DFT results

We ran PBEsol on LiBiSb₂ (P3̄m1, #164) (wavelength: 350, thickness: 10) and found that its ΔR between polarizations at 350 nm is 2 points.